{"compound": "reaction Rh(C2H4)2(Cp)* → Rh(C2H4)2* + (Cp)* on Rh(211) precovered with 1.7 (Cp) per nm²", "system": "cell cross-section 1.78 nm^2", "method": "optB88-vdW//rev-vdW-DF2", "remark": "the same calculation in rev-vdW-DF2 missed its lab check on clean surfaces' barriers; the layer rearranges into a higher form than its reference, and a lower one may exist; an adsorbate's ring lies on the surface, and has nearly left its metal; an adsorbed state may be short-lived; the saddle has no imaginary mode on a rigid slab; the search may have missed a lower arrangement of the layer; the saddle is mainly another motion than the bond's breaking", "intrinsic activation energy of the surface step, from the adsorbed reactant [eV]": 0.13}
{"compound": "CH2CHCH* → CHCHCH* + H* on Al/Cu-terminated θ-CuAl2(101)", "method": "optB88-vdW//rev-vdW-DF2", "remark": "the same calculation in rev-vdW-DF2 missed its lab check; the surface itself rearranges", "intrinsic activation energy of the surface step, from the adsorbed reactant [eV]": 1.24}
{"compound": "reaction Ir(C2H4)2(acac)* → Ir(CH3C(O)CC(CH3)O)(C2H4)2* + H* on Ir(211) precovered with 7.7 NH per nm²", "system": "1.82 nm² cell, acac: acetylacetonate", "method": "rev-vdW-DF2", "remark": "this method missed its lab check on clean surfaces' barriers; the barrier may be far too high, as the path may not begin at the reactant's lowest pose", "intrinsic activation energy of the surface step, from the adsorbed reactant [eV]": 1.81, "transition-state energy relative to the gas-phase reactant [eV]": 0.35}
{"compound": "reaction Mo(CH2CHCH2)Cp(CO)2* → Mo(CH2CHCH2)Cp(CO)* + CO* on Mo(110) precovered with 4.6 O per nm²", "system": "cell cross-section 1.75 nm^2", "method": "r²SCAN+rVV10//rev-vdW-DF2", "remark": "the same calculation in rev-vdW-DF2 missed its lab check on clean surfaces' barriers", "intrinsic activation energy of the surface step, from the adsorbed reactant [eV]": 0.46}
{"compound": "*RuO4 → *RuO3 + *O on CO*-precovered Ru(0001), 5.9 CO* nm⁻²", "system": "cell cross-section 1.02 nm^2", "method": "rev-vdW-DF2", "remark": "this method missed its lab check on clean surfaces' barriers; an adsorbed state may be short-lived; it may split as it lands", "intrinsic activation energy of the surface step, from the adsorbed reactant [eV]": 0.04}
{"compound": "SiH4(ads) → SiH3(ads) + H(ads) on MoSi2(112) (tetragonal, Si termination, F precoverage 9.7 nm⁻²)", "system": "cell cross-section 1.24 nm^2", "method": "r²SCAN+rVV10//rev-vdW-DF2", "remark": "the same calculation in rev-vdW-DF2 missed its lab check on clean surfaces' barriers; the surface itself rearranges; the barrier may be too high, as the path starts above the reactants' lowest state; the layer rearranges into a higher form than its reference, and a lower one may exist; may include a further rebuilding of the surface", "intrinsic activation energy of the surface step, from the adsorbed reactant [eV]": 1.06, "E_a,rev (from separately adsorbed products) [eV]": 1.19}
{"compound": "reaction Ni(CH2CHCH2)(Cp)* → Ni(CH2CHCH2)* + (Cp)* on Ni-terminated δ-Ni2Si(100) (axes b < a < c)", "method": "r²SCAN+rVV10//rev-vdW-DF2", "remark": "the same calculation in rev-vdW-DF2 missed its lab check; an adsorbate's ring lies on the surface, and has nearly left its metal; the saddle has no imaginary mode on a rigid slab", "intrinsic activation energy of the surface step, from the adsorbed reactant [eV]": 0.26}
{"compound": "Al(CH3CH(CH2)CH3)Br* → AlBr* + CH3CH(CH2)CH3* on the Al-terminated D0_23-ZrAl3(110) surface", "method": "r²SCAN+rVV10//rev-vdW-DF2", "remark": "the same calculation in rev-vdW-DF2 missed its lab check", "intrinsic activation energy of the surface step, from the adsorbed reactant [eV]": 0.44}
{"compound": "the reaction CH2CNH* → CH2CN* + H* on Al/Cu-terminated η2-CuAl(001) (axes b < c < a)", "method": "RPBE//rev-vdW-DF2", "intrinsic activation energy of the surface step, from the adsorbed reactant [eV]": 1.60, "transition-state energy relative to the gas-phase reactant [eV]": -0.41}
{"compound": "reaction Ni(tmeda)(C2H4)Cl* → Ni(tmeda)Cl* + C2H4* on Al-terminated NiAl(100)", "system": "tmeda: tetramethylethylenediamine", "method": "r²SCAN+rVV10//rev-vdW-DF2", "remark": "the same calculation in rev-vdW-DF2 missed its lab check; a bond is so stretched that an adsorbate may be little more than its pieces; an earlier saddle may be higher; further bonds break past the saddle", "intrinsic activation energy of the surface step, from the adsorbed reactant [eV]": 0.11}
{"compound": "the reaction cyclo[CCHCHCHCH]* → CHCHCHCCH* on Co/Si-terminated CoSi2(110)", "method": "rev-vdW-DF2", "remark": "this method missed its lab check; the saddle is mainly another motion than the bond's breaking", "intrinsic activation energy of the surface step, from the adsorbed reactant [eV]": 1.17}
{"compound": "breakdown of CHCO already adsorbed on Al/Ru-terminated RuAl(110) into CH* and CO*", "method": "RPBE//rev-vdW-DF2", "intrinsic activation energy of the surface step, from the adsorbed reactant [eV]": 0.19}